Simulation summary

Calculations on Li4CdAs2 (R-3m, #166) with PET-OMAD-S (machine-learned potential) yield a ΔEf of -0.56 eV atom⁻¹. With DFT-r2SCAN, we obtain for Pb3Ge2SSe4 (R3m, #160) a ΔEf of -0.44 eV atom⁻¹. In the lab, NbAl3 (I4/mmm) shows a formation enthalpy of -28.4 kcal/mol (298 K). With DFT-PBEsol, we obtain for NbAl3 (Pm-3m) a ΔEf of -0.27 eV atom⁻¹. With SOGGA, we obtain for SrMgF4 (I41/a) (remark: doubtful: it includes the strain energy of another functional's geometry) a ΔEf of -3.64 eV atom⁻¹. With DFT-r2SCAN, we obtain for GaAlAg6Mg8 (I4/mmm, #139) a ΔEf of -0.16 eV atom⁻¹. With PET-OMat-S (machine-learned potential), we obtain for TiV4Mo (F-43m) a ΔEf of -0.02 eV atom⁻¹. Calculations on BiPOS2 (P4/nmm, #129) with DFT (LDA) yield a ΔEf of -0.69 eV atom⁻¹. Calculations on C4H12CuN2O6 (C2/c, #15) with vdW-DF-C09 yield a ΔEf of -0.71 eV atom⁻¹. With PET-OMat-S (machine-learned potential), we obtain for Al6Ga2Mn (P-62c, #190) (remark: doubtful: it relaxed to a cell whose proportions differ from the given one's by over 8%) a ΔEf of -0.01 eV atom⁻¹. Calculations on In4Ga2P3As3 (P-4m2) with PET-MAD-S 1.6 (machine-learned potential) yield a ΔEf of -0.39 eV atom⁻¹. Calculations on V2SrO6 (P-31m, #162) with RPA@r2SCAN yield a ΔEf of -2.58 eV atom⁻¹. With DFT-HSE06, we obtain for Sc2CoCGe (C2/m) a ΔEf of -0.36 eV atom⁻¹. Calculations on ScMg4La3 (P4/mmm, #123) with DFT-HSE06 yield a ΔEf of -0.11 eV atom⁻¹. Calculations on Ag4Nb (C2/m, #12) with DFT-PBEsol yield a ΔEf of 0.27 eV atom⁻¹. Calculations on InBiS3 (Cmc2_1, #36) with r2SCAN+D3(BJ) yield a ΔEf of -0.62 eV atom⁻¹. With DFT (LDA), we obtain for Sn2Rh (Fm-3m, #225) (remark: doubtful: it includes the strain energy of another functional's geometry) a ΔEf of -0.40 eV atom⁻¹. With DFT-HSE06, we obtain for Ca2C (Fm-3m) a ΔEf of 0.36 eV atom⁻¹. Calculations on Bi2CdO6 (P-31m, #162) with DFT-PBEsol yield a ΔEf of -0.85 eV atom⁻¹. Calculations on Sr2NF (Fd-3m) with DFT-HSE06 yield a ΔEf of -1.91 eV atom⁻¹. Calculations on La3GeS2 (C2/c, #15) with DFT-PBEsol yield a ΔEf of -1.79 eV atom⁻¹. With DFT (LDA), we obtain for SnPbSe3 (P4/mbm, #127) (remark: doubtful: it includes the strain energy of another functional's geometry) a ΔEf of -0.16 eV atom⁻¹. With r2SCAN+SOC, we obtain for Al2Ga3Ti3 (Pmmm, #47) a ΔEf of -0.48 eV atom⁻¹. With DFT-r2SCAN, we obtain for AuVZr2 (P4/mmm, #123) a ΔEf of -0.24 eV atom⁻¹. Calculations on NbOBrI2 (C2/m, #12) with DFT-r2SCAN (remark: doubtful: it includes the strain energy of another functional's geometry) yield a ΔEf of -1.48 eV atom⁻¹. With DFT-HSE06, we obtain for Li6TeO6 (R-3) a ΔEf of -1.91 eV atom⁻¹. With WC, we obtain for Zn2Hg5Te7 (R-3m, #166) (remark: doubtful: it includes the strain energy of another functional's geometry) a ΔEf of -0.13 eV atom⁻¹. Calculations on ZnSrSSe (R3m, #160) with DFT-PBEsol yield a ΔEf of -1.19 eV atom⁻¹. Calculations on Mg2SnS3 (P3m1, #156) with DFT (LDA) yield a ΔEf of -1.04 eV atom⁻¹. With revTPSS, we obtain for NiCuRb2Cl6 (P-3m1, #164) (remark: doubtful: it includes the strain energy of another functional's geometry) a ΔEf of -1.16 eV atom⁻¹. With DFT-PBEsol, we obtain for Al2NaS3I (Cm, #8) a ΔEf of -1.10 eV atom⁻¹. Calculations on Sc2BiS (R-3m) with DFT-HSE06 yield a ΔEf of -1.36 eV atom⁻¹. With PET-OMat-S (machine-learned potential), we obtain for In3S4 (Fd-3m, #227) a ΔEf of -0.51 eV atom⁻¹.